Simulation summary

According to HSE06-D3(BJ)//r²SCAN+rVV10, the etch step (*Ge)2(*GeBr)GeBr + HCl(g) → (*Ge)2GeBrCl + *GeHBr (HCl breaking the Ge-Ge dimer bond) on bromine-passivated Ge(100)-2×1 surface with one bromine atom on each dimer atom (1.28 nm² cell) (remark: not checked against measurements) has an energy of adsorption before reaction (negative = favourable) of -0.20 eV and a product energy relative to the separated reactants of 0.50 eV.
According to HSE06-D3(BJ)//r²SCAN+rVV10, the reaction O-Si(NCO)3* + NH3 → O-Si(NCO)2(NH2)* + HNCO (co-reactant's ligand exchange; following O-H* + Si(NCO)4 → O-Si(NCO)3* + HNCO; the grafted Si is bonded to one O of the surface) on α-cristobalite SiO$_2$(101) surface with 4.9 single silanol groups/nm² (1.63 nm² cell) (remark: not checked against measurements; the reference surface relaxed to a lower form) has a pre-reaction adsorption energy (negative = energetically favorable) of -0.72 eV and a net energy change from isolated reactants to isolated products at the most favorable site examined of 0.12 eV.
According to HSE06-D3(BJ)//r²SCAN+rVV10 with a ωB97M-V cluster correction, the etch step (*Si)2(*SiF)SiF + Cl2(g) → (*Si)2SiClF + *SiClF (Cl2 breaking the Si-Si dimer bond) on fluorine-passivated Si(100)-2×1 surface with one fluorine atom on each dimer atom (1.18 nm² cell) (remark: not checked against measurements) has an energy of adsorption before reaction (negative = favourable) of -0.20 eV.
According to RPBE//r²SCAN+rVV10, the reaction N-H* + B(OEt)3 → N-B(OEt)2* + EtOH (first ligand exchange) on (0001) face of β-Si$_3$N$_4$ bearing 6.0 NH$_2$ and 6.0 NH per 100 Å² (1.50 nm² cell) (remark: not checked against measurements) has a pre-reaction adsorption energy (negative = energetically favorable) of 0.41 eV, an E(separated products) − E(separated reactants) of 0.66 eV, a net energy change from isolated reactants to isolated products at the most favorable site examined of 0.63 eV, a reaction energy from isolated reactants to adsorbed products (before desorption) of 0.89 eV and a gaseous product desorption energy of -0.23 eV.
At the RPBE//r²SCAN+rVV10 level, the reaction Ga(C2H5)3(g) → Ga(C2H5)2* + C2H5* (dissociative adsorption; Ga(C2H5)2 goes to the P atom and C2H5 to the In atom) at two bonded surface atoms (bare In and bare P) on bare (110) face of InP (1.47 nm² cell) (remark: not checked against measurements) shows a pre-reaction adsorption energy (negative = energetically favorable) of 0.06 eV and a reaction energy ΔE (separated reactants → product) of -0.15 eV.
According to r²SCAN+rVV10, the reaction SiH4 → SiH3* + H* (dissociative adsorption) on pristine Al(111) surface (1.10 nm² cell) (remark: not checked against measurements) has a ΔE$_{ads}$ before reaction (negative if bound) of -0.19 eV and a reaction energy from separated reactants to product of 0.17 eV.
According to RPBE//r²SCAN+rVV10, the reaction NH3 → NH2* + H* (dissociative adsorption) on pristine Cu(100) surface (1.01 nm² cell) (remark: not checked against measurements) has a ΔE$_{ads}$ before reaction (negative if bound) of -0.30 eV, a reaction energy from separated reactants to product of 0.27 eV and a reaction energy ΔE, separated reactants → product, at the most favorable site found of 0.21 eV.
At the RPBE//r²SCAN+rVV10 level, the reaction O-AlMeCl* + N2O → O-AlCl(OMe)* + N2 (oxidant's insertion; following O-H* + AlMe2Cl → O-AlMeCl* + CH4; the grafted Al is bonded to one O and two OH of the surface) on hydroxylated α-Al$_2$O$_3$(0001) surface with 15.3 nm⁻² of bridging OH (1.37 nm² cell) (remark: not checked against measurements) shows a pre-reaction adsorption energy (negative = energetically favorable) of 0.08 eV, an E(separated products) − E(separated reactants) of -3.09 eV, a reaction energy from isolated reactants to adsorbed products (before desorption) of -3.04 eV and a gaseous product desorption energy of -0.05 eV.
According to r²SCAN+rVV10, the ligand transfer F* + CH3OH → OCH3* + HF, which hands OCH3 to a top Zr atom (originally bonded to 6 F) on β-ZrF$_4$(100) surface (1.54 nm² cell) (remark: not checked against measurements) has an adsorption energy of the reactant in the initial state, negative when bound of -1.55 eV, an E$_{rxn}$, isolated reactants to isolated products of -0.05 eV, a reaction energy from the separated reactants to the adsorbed products, before desorption of -0.47 eV and an E$_{des}$ of the gaseous product of 0.43 eV.
At the r²SCAN+rVV10 level, the reaction CH3(g) + H* → CH4(g) (abstraction by a radical) at a surface N adatom on H-covered AlN(0001) with a 2×2 N-adatom reconstruction (1.00 nm² cell) (remark: not checked against measurements; an electron probably moves on adsorption; the surface has already gained unpaired spins) shows a ΔE$_{ads}$ before reaction (negative if bound) of -0.67 eV.
At the rev-vdW-DF2//r²SCAN+rVV10 level, the etch step (*Ge)GeCl3 + HCl(g) → *GeH + GeCl4(g) (HCl breaking the last Ge-Ge back bond; once the site has reacted with 2 Cl2) on (100)-oriented Si$_{0.5}$Ge$_{0.5}$ with a 2×1 surface whose dimer atoms each carry one Cl (at the Ge that starts bonded to Cl at 2.17, Cl at 2.17, Cl at 2.18 and Ge at 2.57 Å, whose 2.57 Å bond breaks, 1.22 nm² cell) (remark: not checked against measurements; includes the strain of a crowded layer; one random arrangement of the alloy) shows an energy of adsorption before reaction (negative = favourable) of -0.20 eV.
At the r²SCAN+rVV10 level, the ligand transfer F* + Zn(CH3)2 → CH3* + ZnF(CH3), which hands CH3 to a top La atom (originally bonded to 9 F) on LaF3(0001) (1.33 nm² cell) (remark: not checked against measurements) shows an adsorption energy of the reactant in the initial state, negative when bound of -0.77 eV and a reaction energy from the separated reactants to the adsorbed products, before desorption of 0.88 eV.